HSE06+D3 predicts that orthorhombic GeClF₃ (space group Cmc2₁, #36) (4 GPa) has a calculated Eg (direct) of 6.214 eV.